Calculated properties

formula  symmetry  system  theory  remark  result
Sc3Te4  C2/m  (110) surface, 7.8 Å film  PBEsol  -  mean density of states in a window of roughly ±0.2 eV centred on EF 0.647 states/eV per atom
Sc4SiSe3  I4/mmm  neutral Si-on-Se antisite (site 2 of 2), 32-atom cell  r²SCAN  -  mean outward displacement of first-shell atoms from the defect site -0.080 Å; maximum change in position of a host atom 0.100 Å
Pt2B  -  (010) film, about 8 Å thick, with palladium in place of the outermost platinum  LDA  doubtful  mean density of states in a window of roughly ±0.2 eV centred on EF 0.344 states/eV per atom
La2SnI2  P-3m1  sheet, 3L  HSE06+D3  -  EA 4.18 eV
FeCoNi2  Pm  -  r²SCAN  -  formation energy per atom -0.05 eV/atom
Ga5N4As  R3m  carbon atom occupying a nitrogen lattice site (site 2 of 4), sublattice concentration 1/16  r²SCAN  doubtful  substitution energy 1.17 eV
HfPt2S3Se3  P3m1  neutral vacant selenium site (site 1 of 3), 36-atom supercell  r²SCAN-L  -  calculated largest energy gap near the Fermi level 0.276 eV; calculated E_LUMO − E_HOMO 0.276 eV
W2Ir3Zn  P4/mmm  neutral nitrogen in an interstitial position, vs. pure elements, 24 atoms/cell  r²SCAN+SOC  doubtful: it includes the strain energy of another functional's geometry  defect formation energy 0.94 eV
NiCu2Al(100) surface  I-4m2  7.2 Å thick film  LDA  doubtful  mean density of states in a window of roughly ±0.2 eV centred on EF 0.392 states/eV per atom
Nb4Ru  C2/m  -  r²SCAN+SOC  doubtful: it includes the strain energy of another functional's geometry  formation energy per atom -0.15 eV/atom
KAg3ZrSe2S2  Cmm2  -  B3LYP  doubtful: it relaxed to a cell whose proportions differ from the given one's by over 8%  calculated band gap Eg 2.47 eV
Sb6Se2Te7  Cm  sheet, 2L  rVV10  doubtful  ionization energy 4.97 eV
POF  P2_1  neutral vacant fluorine site, vs. pure elements, 36 atoms/cell  LDA  doubtful: it includes the strain energy of another functional's geometry  defect formation energy 4.80 eV
CuNb2O6  P-1  -  r²SCAN  not the ground state  maximum atom-resolved spin moment 0.692 μ_B
LaCrS3  Pnma  (010) surface, 3.8 Å film  HSEsol  -  calculated band gap Eg 1.00 eV
MgCd2Zn3Te6  Pmm2  Cl substituting for Te (site 3 of 6), 1 in 12  MGGAC  -  calculated largest energy gap near the Fermi level 2.172 eV; calculated E_LUMO − E_HOMO 0.000 eV
In2BiSe4  Imma  -  LDA  -  mean density of states in a window of roughly ±0.4 eV centred on EF 0.254 states/eV per atom
ordered Zr0.25Ti0.75V2  P3m1  iron atom occupying a vanadium lattice site (site 1 of 4), sublattice concentration 1/24  r²SCAN  -  substitution energy -0.88 eV
CaHf3N4  P6_3/mmc  cadmium atom occupying a calcium lattice site, sublattice concentration 1/6  r²SCAN+SOC  -  mean density of states in a window of roughly ±0.4 eV centred on EF 0.232 states/eV per atom
In2CuAu3Sn3  P3m1  neutral gold on the indium site (4-fold site), 36-atom supercell  r²SCAN  -  mean outward displacement of first-shell atoms from the defect site 0.035 Å; maximum change in position of a host atom 0.128 Å
orthorhombic MgSiN2  -  gold atom occupying a silicon lattice site, x_Au = 25%  r²SCAN  -  lattice constant a 5.589 Å; cell length b 6.471 Å; cell parameter along the c axis 5.009 Å; atomic volume change ΔΩ/Ω0 6.609 %
Pt2Au2Cu3(001) surface  P-1  12.3 Å thick film  r²SCAN  -  mean density of states in a window of roughly ±0.2 eV centred on EF 0.414 states/eV per atom
SbGaTe3  P-1  neutral Te vacancy (site 1 of 3), 30-atom cell, from the pure elements  LDA  doubtful: it includes the strain energy of another functional's geometry  defect formation energy 1.51 eV
Nb3Se  Pm-3n  -  PET-OMAD-S (machine-learned potential)  -  V/N 16.6 Å³/atom
Ruddlesden-Popper Ba2ZrO4  -  lead atom occupying a zirconium lattice site, sublattice concentration 1/5  TM  doubtful: it includes the strain energy of another functional's geometry  substitution energy 7.56 eV
Zr5In2Sn  I4/mcm  lead atom occupying an indium lattice site, sublattice concentration 1/8  PBEsol  -  mean density of states in a window of roughly ±0.4 eV centred on EF 1.102 states/eV per atom
Ca4Se3(10-11) surface  R-3m  10.6 Å thick film  PBEsol  -  work function 3.76 eV
MgYPd(001) surface  Pnma  12.8 Å thick film  HSE06  doubtful: it includes the strain energy of another functional's geometry  γ_surf 1.20 J/m²
La6Pt4NiAuIn6  P-62m  -  AM05  doubtful: it includes the strain energy of another functional's geometry  formation energy per atom -0.85 eV/atom
Zr3IrN  Cmcm  tin atom occupying a zirconium lattice site (15-fold site), sublattice concentration 1/18  HSE06  -  substitution energy 1.95 eV
Se(010) surface  Cmcm  7.8 Å thick film  PBEsol  doubtful  mean density of states in a window of roughly ±0.2 eV centred on EF 0.519 states/eV per atom
Mg4IrPdIn2  P-6m2  -  LDA  -  mean density of states in a window of roughly ±0.2 eV centred on EF 0.488 states/eV per atom